We ran rigid-ion Morse (force field) on GeTiO₄ in P3̄m1, No. 164 (P3̄m1 configuration, 62% heteroatomic pairs) and found that its ΔE relative to the P6̄m2 configuration is 4.104 meV per atom.

We ran PET-OMAD-S (machine-learned potential) on Sc₂Sb₂SeTe₅ in Cm, No. 8 and found that its volume is 29.6 Å³/atom.

We ran rev-vdW-DF2 on CdCl2-type nickel chloride in R3̄m, No. 166 (biaxial ε∥ = -1%, (0001) plane) and found that its net magnetic moment μ is 0.67 Bohr magnetons per atom.

When a free-standing 2D crystal of Sn₂S₃Se (same cell size and shape as Mo₂S₃Se) is calculated with HSEsol, the theoretical energy band gap is 0.00 eV.

When Zr3Sc5Si8 in C2 is calculated with SevenNet-0 (machine-learned potential) (remark: without LO-TO splitting), the highest-frequency Γ mode without LO–TO splitting is 377 1/cm.

We ran PBE on YSc₄GaN₆ in C2, No. 5 and found that its bulk elastic modulus is 185 GPa.

When a free-standing 2D crystal of SnBiInTe₄ is calculated with LDA (remark: doubtful), the ionization potential (IP) is 4.98 eV.

We ran PBEsol on SnSi₃C₄ in P4̄3m, No. 215 (uniaxially strained by -1% along [111]) and found that its total energy per atom referenced to zero strain is 1.603 meV per atom and its uniaxial stress (+ tensile, − compressive) is -4.370 GPa.

When HfRu₂IrO₈ in Pmmm, No. 47 (biaxial ε∥ = +1.5%, (100) plane) is calculated with PBE, the a-axis length is 3.140 Å, the unit-cell edge length b is 6.634 Å, the lattice parameter c is 6.654 Å, the density ρ is 8.397 g/cm^3, the mean nearest-neighbour distance is 2.013 Å and the shortest Ir nearest-neighbour distance is 1.999 Å.

We ran PET-OMat-S (machine-learned potential) on WZrC₂ in R3̄m, No. 166 and found that its ΔEf is -0.46 eV/atom.

When MoCo₃ in Pm3̄m, No. 221 is calculated with SevenNet-0 (machine-learned potential), the lowest zone-center optical phonon frequency (negative if imaginary) is 138.1 1/cm.

We ran rev-vdW-DF2 on ZrTa₂SnS₈ in P2, No. 3 and found that its density ρ is 5.253 g/cm^3, its mean nearest-neighbour distance is 2.472 Å, its a-axis length is 5.705 Å, its unit-cell edge length b is 7.345 Å, its lattice parameter c is 6.250 Å and its interaxial angle β in the conventional cell is 90.72 °.

When boron nitride in P6̄m2, No. 187 (biaxial ε∥ = -1.5%, (0001) plane) is calculated with rev-vdW-DF2, the out-of-plane strain normal to (0001) is -0.094 %.

We ran PBE on TiVO₄ in I4̄m2, No. 119 (remark: doubtful: it includes the strain energy of another functional's geometry) and found that its ΔEf is -2.64 eV/atom.

We ran PBE+D3(BJ) on HfPtSe₃Te in P3m1, No. 156 (biaxial ε∥ = +2%, (0001) plane) and found that its out-of-plane strain normal to (0001) is -1.766 %.

When SiGe in P3m1, No. 156 is calculated with PET-MAD-S 1.6 (machine-learned potential), the second-order elastic constant C44 is 40.65 GPa.

We ran r2SCAN on NbMoS₃ in P2₁/m, No. 11 (+1.5% shear deformation between [001] and [010]) and found that its mean nearest-neighbour distance is 2.420 Å, its shortest S nearest-neighbour distance is 2.331 Å and its largest S–ligand distance in the first coordination shell is 2.792 Å.

We ran PBEsol on In₃Al₂P₅ in I4̄m2, No. 119 (biaxial ε∥ = +1%, (001) plane) and found that its hole effective mass (harmonic mean over directions) is 0.232 m_e, its total energy per atom referenced to zero strain is 1.419 meV per atom and its average in-plane normal stress (+ tensile, − compressive) is 0.981 GPa.

We ran LDA on a free-standing 2D crystal of indium monotelluride and found that its ionization potential (IP) is 5.66 eV.

When NbTa₂ in P3̄m1, No. 164 is calculated with PET-OMat-S (machine-learned potential), the GH is 30.24 GPa, the modulus of elasticity (Hill average) is 85.90 GPa, the second-order elastic constant C11 is 218.1 GPa, the second-order elastic constant C12 is 162.9 GPa, the second-order elastic constant C13 is 158.2 GPa and the second-order elastic constant C33 is 218.9 GPa.

We ran SCAN on SrBaHf₂O₆ in Fm3̄m, No. 225 and found that its electron effective mass m* is 0.48 m_e.

We ran HSE06 on Hf3TeSSe4 in Cm and found that its theoretical energy band gap is 0.77 eV.

We ran MACE-MPA-0 (machine-learned potential) on Hf₃Zr₃N₄O₆ in Cm, No. 8 and found that its GH is 75.89 GPa, its modulus of elasticity (Hill average) is 199.1 GPa, its isotropic Poisson ratio (VRH) is 0.312, its vL (polycrystal) is 6.336 km/s, its transverse sound velocity vt of the polycrystalline aggregate is 3.313 km/s and its Debye temperature from elastic constants is 453.2 K.

We ran PBE+U on Li₂MnInF₇ in Imma, No. 74 and found that its net magnetic moment μ is 0.00 Bohr magnetons per atom.